{"formula": "Al2CuHO4", "sg": "#166", "xc": "r²SCAN+U", "D_calc [g/cm3]": 4.32, "decomposition energy (negative if stable) [meV per atom]": 17}
{"formula": "GeKO4Sc", "sg": "#62", "case": "nonmagnetic calculation", "xc": "r²SCAN+rVV10", "mean atomic volume [Å3/atom]": 13.6}
{"formula": "La2Cd2PdO7", "sg": "C2", "xc": "r2SCAN meta-GGA", "theoretical electronic band gap [eV]": 1.65}
{"formula": "B8N8O6Ti3", "sg": "#143", "xc": "HSE06 hybrid DFT", "theoretical lowest direct bandgap [eV]": 2.11}
{"formula": "Ba4H17La3", "sg": "#148", "xc": "r²SCAN+rVV10", "magnetic moment per atom [Bohr magnetons per atom]": 0.00}
{"formula": "H8Si9C4O15F6", "sg": "#1", "xc": "r2SCAN meta-GGA", "D_calc [g/cm3]": 1.99, "decomposition energy (negative if stable) [meV per atom]": 21, "cohesive energy [eV/atom]": 5.58}
{"formula": "In2Se7", "sg": "#19", "xc": "r²SCAN+rVV10", "mean atomic volume [Å3/atom]": 29.8}
{"formula": "N2RbTa", "sg": "#33", "xc": "DD-RSH-CAM with spin-orbit coupling", "theoretical DD-RSH-CAM minimum direct gap minus fundamental gap [eV]": 0.06}
{"formula": "LiHf6Zr10O29N", "sg": "P1", "xc": "r2SCAN meta-GGA", "bulk modulus B [GPa]": 189}
{"formula": "CoFeN7V5(0001) surface", "sg": "#156", "xc": "r2SCAN meta-GGA", "E_surf [J/m2]": 2.16}
{"formula": "DyKSe2", "sg": "#166", "xc": "HSE06 hybrid DFT", "remark": "4f levels left out", "theoretical lowest direct bandgap [eV]": 3.58, "theoretical band gap including spin-orbit coupling [eV]": 2.54}
{"formula": "AgAl7In7O24Sc", "sg": "#156", "xc": "r²SCANh", "mean atomic volume [Å3/atom]": 10.9}
{"formula": "C4SbTlZr5", "sg": "#187", "xc": "r2SCAN meta-GGA", "mean atomic volume [Å3/atom]": 16.8}
{"formula": "Ca2PbSnSi2O10", "sg": "P-1", "xc": "r2SCAN meta-GGA", "shear modulus of elasticity [GPa]": 62, "Young modulus [GPa]": 159}
{"formula": "AlGaGeRu2", "sg": "#63", "xc": "r²SCAN-L", "D_calc [g/cm3]": 8.83, "N(EF) [per eV per atom]": 0.14}
{"formula": "HoInS2", "sg": "#166", "xc": "r²SCAN+rVV10", "E_form [eV/atom]": -1.63}
{"formula": "BaPbO2", "sg": "C2/c", "xc": "HSE06 hybrid DFT", "theoretical lowest direct bandgap [eV]": 2.65}
{"formula": "Mg4Al6O12Te", "sg": "I-43m", "xc": "r2SCAN meta-GGA", "D_calc [g/cm3]": 2.92, "decomposition energy (negative if stable) [meV per atom]": 32, "cohesive energy [eV/atom]": 5.85}
{"formula": "B14BaGe4K2N14", "sg": "#1", "xc": "r2SCAN meta-GGA", "mean atomic volume [Å3/atom]": 15.1}
{"formula": "CsPt50", "sg": "#87", "xc": "r2SCAN meta-GGA", "E_form [eV/atom]": 0.10}
{"formula": "Al4S20Sn3Ta3", "sg": "#1", "xc": "r2SCAN meta-GGA", "E_form [eV/atom]": -0.84}
{"formula": "Cu2O11Ti5", "sg": "#2", "xc": "r²SCANh", "magnetic moment per atom [Bohr magnetons per atom]": 0.00}
{"formula": "ordered Ta0.75Nb0.25As(103) surface", "sg": "#25", "xc": "r2SCAN meta-GGA", "E_surf [J/m2]": 1.89}
{"formula": "AgCdLiS4Si(121) surface", "sg": "#82", "xc": "r²SCAN+rVV10", "E_surf [J/m2]": 0.70}